We ran DFT-HSE06 on Y2ZrP3 (I4/mmm) and found that its mean atomic volume is 21 Å3/atom. We ran DFT-r2SCAN on Na2Ag3Br5 (C2/m) and found that its average Ag-site bond length (6 nearest neighbors) is 2.905 Å. When HfSi2C3 (Pmm2, #25) is calculated with DFT-PBEsol, the lowest zone-centre optic mode frequency (negative when imaginary) is 70.09 cm-1. When HgGeSb2 (R-3m, #166) (lattice fixed to that of InGeSb2) is calculated with PET-OMat-S (machine-learned potential), the lowest zone-centre optic mode frequency (negative when imaginary) is 53.59 cm-1. When HgGaAlTe4 (I-4, #82) is calculated with r2SCAN+D3(BJ), the ⟨ε∞⟩ is 8.979 and the mean long-wavelength refractive index is 2.997. We ran DFT-PBEsol on SnSiS4 (I-4) and found that its enthalpy of formation is -0.5 eV atom⁻¹. We ran MACE-MPA-0 (machine-learned potential) on ScPtGa (P63/mmc, #194) and found that its enthalpy of formation is -1.0 eV atom⁻¹. We ran rev-vdW-DF2 on Ti3TaGe2 (P-3m1, #164) and found that its calculated energy band gap is 0.0 eV. When CoPdSi (F-43m, #216) is calculated with DFT-r2SCAN, the enthalpy of formation is -0.3 eV atom⁻¹. When HfNb3PtIn (P1, #1) is calculated with rMS-RPBEl, the density of states within about 0.4 eV of the Fermi energy is 0.809 states/eV per atom. When BaFeO3 (Pm-3m) (-2.25% biaxial strain in the (001) plane, other dimensions held) is calculated with DFT-PBEsol, the calculated energy band gap is 0.0 eV. We ran PET-MAD-S 1.6 (machine-learned potential) on PbSi3Ge4 (R3m, #160) ((0001) in-plane biaxial strain of -2.25%) and found that its E(ε) − E(0) is 10.44 meV atom⁻¹ and its ⟨σ∥⟩ (tension positive) is -3.181 GPa.